{"formula": "amorphous HfO₂ at an OH density of 6.7 per nm² on which Ru(cymene)(chd) has bound as O-Ru(cymene)(chd·H)* by taking H from a surface O-H*", "case": "reaction Ru(cymene)(chd·H)* + H2 → RuH(cymene)* + chd·H2, 1.19 nm² cell, gas at 10 Pa", "xc": "transition-state theory on HSE06-D3(BJ)//r²SCAN+rVV10", "remark": "not checked against measurements; a lower path may exist; an unconfirmed saddle; one patch of a glass that a learned potential made; with estimated vibrations", "log10 of the site-normalized net reaction rate in s⁻¹ at 150 °C, with competing channels neglected": -10.3, "log10 of the site-normalized net reaction rate in s⁻¹ at 250 °C, with competing channels neglected": -7.5, "log10 of the site-normalized net reaction rate in s⁻¹ at 350 °C, with competing channels neglected": -5.6, "log10 of the site-normalized net reaction rate in s⁻¹ at 450 °C, with competing channels neglected": -4.5}